We ran HSE06 on r2SCAN+rVV10 geometries on the AbC/AcB structure of antiparallel (AP) bilayer HfS2 (under a vertical pressure of 4 GPa, sites lettered from the bottom, anions in capitals) (remark: not checked against measurements) and found that its mean electrostatic potential at the upper layer's atoms minus the lower's is 8.4 mV.

When gaseous CH2F2 (10 Pa in 100 Pa of N2) is calculated with unimolecular rate theory on PBE0-D3(BJ) (remark: the same calculation in ωB97M-V missed its lab check on main-group rates), the log10 of the total one-step unimolecular decomposition rate in s⁻¹ (100 °C) is -34.5, the log10 of the total one-step unimolecular decomposition rate in s⁻¹ (200 °C) is -24.5, the log10 of the total one-step unimolecular decomposition rate in s⁻¹ (300 °C) is -18.1 and the log10 of the total one-step unimolecular decomposition rate in s⁻¹ (400 °C) is -13.6.

We ran DFT-HSE06 on Si on Hf's site next to interstitial O in monoclinic HfO2 in P21/c (charge -1, spin 1/2, about C1 symmetry, nucleus: O with 3 Hf at 2.00 to 2.14 Å and 1 O at 2.26 Å, 3.64 Å from the atom with the most spin) (remark: this charge is never the stable one) and found that its net p spin on the atom (in its PAW sphere) is 0.026 electrons.

When loss of one H atom from adsorbed CH2C(CH)CH2 to the surface, forming CH2C(C)CH2* and H*, on Si-terminated MoSi2(112) in the tetragonal phase is calculated with RPBE//rev-vdW-DF2 (remark: not checked against measurements), the reaction energy (each species adsorbed separately) is -0.22 eV.

We ran optB88-vdW//rev-vdW-DF2 on the reaction B2* → 2 B* on Si-terminated C54-TiSi2(111) (remark: not checked against measurements; the surface itself rearranges) and found that its reaction energy (each species adsorbed separately) is 0.17 eV.

We ran r2SCAN+rVV10 on the hydroxylated MgO(111) surface (13.1 bridging OH per nm²) after substitution of 13.1 OH per nm² with Cl (0.92 nm² cell) (remark: a rebuilt layer, which a real surface needn't reach) and found that its number of broken back bonds in the cell is 7.

We ran r2SCAN+rVV10//rev-vdW-DF2 on atomic I adsorbed on Ru(0001) precovered with 7.9 Cl per nm² (1.02 nm² cell) (remark: the same calculation in rev-vdW-DF2 missed its lab check on clean surfaces) and found that its adsorption energy (negative if bound) is -1.93 eV and its change in adsorption energy from the clean surface (positive if weaker) is 1.97 eV.

We ran DFT-PBEsol on Pt2 cluster on freestanding monolayer MoS2 with one in 16 top S atoms missing (unreacted with the surface) (remark: the same calculation in r2SCAN+rVV10 missed its lab check; only one of the forms has an atom in the vacancy; a much lower form may have been missed; the flat form isn't level) and found that its energy of the heaped or upright form less the flat-lying form is 3.28 eV.

We ran B3LYP-D4/C-PCM on the second intermediate in the aqueous cleavage of the Si-O bond of Si(OH)F2-OSi(OH)3 (a cluster model of SiO2) by F⁻ (3 further explicit waters, etchant at 1 mol/L, associative path; at this point: adduct) and found that its Si-O distance (bond to the leaving group) is 1.728 Å.

When an In atom (bonded to 6 O; 3.92 Å from the defect) at interstitial H (charge -1; as H on metal; nearest metals Zn at 1.6 Å, Zn at 1.9 Å, Zn at 2.1 Å, Zn at 2.3 Å and Zn at 3.0 Å) in a-InGaZnO (In:Ga:Zn = 2:1:3) is calculated with DFT-r2SCAN (remark: such values missed their lab check, which had only other elements; a learned potential made the glass; usually not the lowest form at this charge), the quadrupole coupling C_Q of ¹¹⁵In is -128 MHz and the field-gradient asymmetry η is 0.22.

We ran ωB97M-V//PBE0-D3(BJ) on the gas-phase reaction Zn(OEt)2 → Zn(OH)(OEt) + C2H4 (remark: not checked against measurements) and found that its reaction enthalpy at 298 K is 49.1 kJ/mol, its Gibbs energy of reaction at 298 K and 1 bar is 0.0 kJ/mol, its Gibbs energy of reaction at 500 K and 1 bar is -36 kJ/mol and its Gibbs energy of reaction at 700 K and 1 bar is -73 kJ/mol.

We ran transition-state theory on ωB97M-V//r2SCAN+rVV10 on the reaction O-H* + SiH3(NiPr2) → O-SiH3* + HNiPr2 (SiH3(NiPr2) = (diisopropylamino)silane) on methylated amorphous SiO2 (a model of SiOCH), with 2.8 Si-CH3 and 1.4 OH per nm² (1.45 nm² cell, gas at 10 Pa) (remark: r2SCAN+rVV10 missed its lab check on sticking probabilities; one patch of a glass that a learned potential made; the slab may have a lower form) and found that its log10 of the net rate per site in s⁻¹, ignoring competing reactions (150 °C) is 1.3, its log10 of the net rate per site in s⁻¹, ignoring competing reactions (250 °C) is 0.5, its log10 of the net rate per site in s⁻¹, ignoring competing reactions (350 °C) is 0.0 and its log10 of the net rate per site in s⁻¹, ignoring competing reactions (450 °C) is -0.4.

When SiClI3* → SiI3* + Cl* on the Si-terminated CoSi2(111) surface is calculated with RPBE//rev-vdW-DF2, the energy of the transition state relative to the gas-phase reactant is 1.34 eV.

When zinc blende GaN with Mg on 4.17% of the cation sites and Zr on 4.17% of the cation sites (stress-free, one quasi-random Ga44Mg2Zr2N48 cell) is calculated with DFT-r2SCAN (remark: not checked against measurements), the energy relative to the wurtzite phase is 28.8 meV per formula unit.

We ran r2SCAN-D4/SMD//B3LYP-D4 on the aqueous oxidation of the Si-Si bond of Si(OSiH3)(SiH3)2-SiH3 (a cluster model of silicon under its native oxide) by peracetic acid (3 further explicit waters, etchant at 1 mol/L, multistep oxidation) (remark: this method missed its lab check; in ωB97M-V/SMD it lies below a neighboring minimum, so is no barrier from that side) and found that its Gibbs energy of the first transition state relative to the separated reactants (Si-O forms and 2 H transfers, 25 °C) is 60.9 kJ/mol.

We ran r2SCAN + transition-state theory with a kT/h prefactor on a regular Si-N bond near the interface of Si2N2O on Si(001) (2.2 Å into the amorphous Si2N2O from interface 1, total charge 0, reaction: Si-N + HF → Si-F + H-N) (remark: one path at one site in one model; the bonds that change differ from those named; may include a change elsewhere in the stack; more than one step, with one saddle converged; not checked against measurements) and found that its log10 of the zero-point-corrected forward rate per second (at 125 °C) is 6.4, its log10 of the zero-point-corrected forward rate per second (at 400 °C) is 9.3, its log10 of the zero-point-corrected reverse rate per second (at 125 °C) is -16.8 and its log10 of the zero-point-corrected reverse rate per second (at 400 °C) is -4.4.

We ran PBE0-D3(BJ) on r2SCAN+rVV10 geometries on the reaction Si-C + HF → Si-F + H-C of one molecule with one Si-C bond in amorphous SiOCN (hydrogen content 11 at.%, cell composition Si40O40N18C10H14) (at one 1.98 Å bond picked for a low transition state, with the attacked Si bonded to 2 O, 1 N and 1 C, and the leaving C to 2 H and 2 Si at angles of 97°, 109° and 140° to the bond) (remark: not checked against measurements; the glass is a bond-switching model) and found that its energy of the molecule beside the bond before it reacts (relative to the free gas and the empty glass) is -0.52 eV.

We ran PBEsol + Boltzmann transport with a constant relaxation time on CrB-type niobium monoboride in Cmcm (r2SCAN structure, axes c < a < b) (remark: the same calculation in r2SCAN missed its lab check on Hall coefficients for a constant mean free path) and found that its ordinary weak-field Hall coefficient at 295 K (negative if electron-like) (field along a) is -4.56 ×10⁻¹⁰ m³/C, its ordinary weak-field Hall coefficient at 295 K (negative if electron-like) (field along b) is -4.07 ×10⁻¹⁰ m³/C, its ordinary weak-field Hall coefficient at 295 K (negative if electron-like) (field along c) is -8.43 ×10⁻¹⁰ m³/C and its ordinary weak-field Hall coefficient at 295 K (negative if electron-like) (averaged over directions) is -5.68 ×10⁻¹⁰ m³/C.

We ran r2SCAN+rVV10 on the reaction SiH2Cl* → SiH2* + Cl* (decomposition of an adsorbed fragment; the group's Cl moves to a surface Ge atom that is three or more bonds from its site, and its Si atom bonds to a surface Ge atom that is two bonds from its site) at the two atoms of one dimer (Ge-SiH2Cl and Ge-Cl) on otherwise clean Si(001)-2×1, with its top layer of Ge (2.36 nm² cell) (remark: a state with two lone dangling bonds may have a lower, spin-polarized form) and found that its length of the new Cl-Ge bond in the product is 2.19 Å and its length of the new Si-Ge bond in the product is 2.44 Å.

We ran RPBE on Co(0001)-supported Ir5 cluster (lowest flat-lying form) and found that its shortest Ir-Ir distance within the cluster is 2.47 Å, its shortest distance to a surface Co atom is 2.38 Å, its net Bader charge on the cluster is -1.34 e, its net Hirshfeld spin moment on the cluster is 3.9 μB and its adhesion energy against the free cluster frozen in this shape (positive if bound) is 12.23 eV.

We ran binary-encounter-Bethe (BEB) theory on Hartree-Fock orbitals with an ωB97M-V threshold on gaseous Ni(CO)3(NMe3) (name: tricarbonyl(trimethylamine)nickel) (remark: not checked against measurements; its ionization threshold is unsure; Hartree-Fock's electronic state may differ from DFT's) and found that its total electron-impact ionization cross section at 8 eV is 0.0673 Å², its total electron-impact ionization cross section at 10 eV is 0.294 Å², its total electron-impact ionization cross section at 12 eV is 0.663 Å², its total electron-impact ionization cross section at 15 eV is 1.48 Å², its total electron-impact ionization cross section at 20 eV is 4.60 Å² and its total electron-impact ionization cross section at 30 eV is 11.1 Å².

When an As dangling bond (backed by one Al, one Ga and one In) with added H near the interface of Al2O3 on As-terminated In0.5Ga0.5As(001) (0.8 Å into the In0.5Ga0.5As from interface 2, the lower As-terminated (001) face of In0.5Ga0.5As against Al2O3) is calculated with DFT-r2SCAN (remark: one site in one model; shallow levels aren't counted; a lower structure may be missing), the stable charge across the gap of In0.5Ga0.5As is 0.00 e.

When a silicon-for-selenium substitution in α-germanium monoselenide in Pnma is calculated with DFT-HSE06 (remark: a further charge may be stable), the highest stable charge is 0.00 e and the lowest stable charge is -2 e.

When the gas-phase dissociative electron attachment e⁻ + SnCl2(SMe2) → SnCl2⁻ + Me2S is calculated with PBE0-D3(BJ)//ωB97X-D3(BJ) (remark: not checked against measurements), the thermochemical threshold energy at 0 K is -0.69 eV.

When gaseous MoBr2 (name: molybdenum dibromide) is calculated with ωB97M-V//ωB97X-D3(BJ), the Mo 4d share of the extra electron's orbital in the relaxed anion is 75 %, the Br 4p share of the extra electron's orbital in the relaxed anion is 23 % and the root-mean-square radius of the extra electron's orbital in the relaxed anion is 1.7 Å.

We ran rev-vdW-DF2 on r2SCAN+rVV10 geometries on one N2 molecule in a-SiN:H ([H] = 20 at.%, cell composition Si44N62H26) (remark: not checked against measurements; the glass is a bond-switching model; for the intact gas, which may also react with the glass) and found that its solution energy at the lowest site (from the free gas, negative if bound, median over 5 cells) is 0.19 eV.

When the gas-phase dissociation BMeCl2 → BMeCl + Cl is calculated with B2GP-PLYP-D3(BJ)//ωB97X-D3(BJ) (remark: not checked against measurements), the bond dissociation energy at 0 K is 5.14 eV.

We ran HSE06 on r2SCAN+rVV10 geometries on sphalerite-type AlN with In occupying 25% of the cation sublattice (stress-free, one quasi-random Al36In12N48 cell) (remark: not checked against measurements) and found that its energy relative to the wurtzite phase is -13.8 meV per formula unit.

When the gas-phase reaction PCl2(OiPr) → PCl2 + OiPr is calculated with ωB97M(2)//PBE0-D3(BJ) (remark: not checked against measurements), the bond dissociation enthalpy at 298 K is 381.4 kJ/mol.

When the gas-phase oxidative addition IrCl(CO)2 + SiH4 → IrH(SiH3)Cl(CO)2 is calculated with collision theory for hard spheres 5 Å across (remark: not checked against measurements; no saddle was found, and the real rate may be far lower; may be far slower at low pressure), the log10 of an upper bound on the rate constant in cm³ molecule⁻¹ s⁻¹ (100 °C, high-pressure limit) is -9.4, the log10 of an upper bound on the rate constant in cm³ molecule⁻¹ s⁻¹ (200 °C, high-pressure limit) is -9.3, the log10 of an upper bound on the rate constant in cm³ molecule⁻¹ s⁻¹ (300 °C, high-pressure limit) is -9.3 and the log10 of an upper bound on the rate constant in cm³ molecule⁻¹ s⁻¹ (400 °C, high-pressure limit) is -9.3.

We ran r2SCAN+rVV10 on w-ZnO:Mg with Mg at 4.17% of cation sites (stress-free, one quasi-random Zn46Mg2O48 cell, lowest unconstrained path found for polarization reversal in 48 formula units) and found that its volume per cation site (at the transition state) is 23.91 Å³, its c/a ratio (at the transition state) is 1.607 and its computed band gap (at the transition state) is 1.3 eV.

When an O atom (bonded to 1 In and 3 Ga; 2.48 Å from the defect) at interstitial H (charge -1; as a hydroxyl; nearest metals Zn at 2.5 Å, Ga at 2.7 Å, Ga at 2.8 Å, Zn at 2.8 Å and In at 2.9 Å) in a-InGaZnO4 (cooling rate 3 K/ps) is calculated with DFT-r2SCAN (remark: not checked against measurements; a learned potential made the glass; metals trap two of the electrons, and in HSE06 such forms are almost never as stable as charge +1; without the cell's charged background, about 0.2 eV higher per unit of positive charge; with the core hole its sign may differ), the initial-state O 1s binding-energy shift (relative to its element's mean in the defect-free film) is -0.19 eV and the initial-state O 1s binding-energy shift (relative to the same atom without the defect) is 0.06 eV.